First-principles data

[PBEsol ΔSCF on r2SCAN geometries] Si, Ga at a substitutional site neighboring Na in an interstitial position (Ga_Si–Naᵢ), charge 0, atom: Na with 1 Ga at 2.50 Å and 9 Si at 2.53 to 2.79 Å, part of the defect (remark: such values missed their lab check, which had only other elements; one k-point can split like atoms by about 0.3 eV): Na 1s binding energy minus that of interstitial sodium in charge state +1 = -0.48 eV